Calculated properties

r²SCAN run on 4H-SiC (P63mc), Ti on Si's site next to a vacancy of C, on the hexagonal site of C and the quasi-cubic site of Si, net spin 1 μB at charge -1 and 0 μB at charge -2 (remark: from an extrapolated curve; such barriers missed their lab check, and real ones can be far lower) finished: hole capture barrier E_b (classical, CCD, initial charge state q = -2) = 1.91 eV